Formula, Symmetry, Functional, Remark, Result, observed
Sc6CdIn, #187, DFT-PBE, "doubtful: the average over energy may be far from the value at the Fermi level itself, and can even change the other way", mean density of states in a window of roughly ±0.4 eV centred on EF 1.339 states/eV per atom, -
face-centered cubic nickel, -, DFT-PBEsol, doubtful, magnetization M 0.61 μ_B/atom, "saturation moment per atom 0.606 μB (fcc, 0 K)"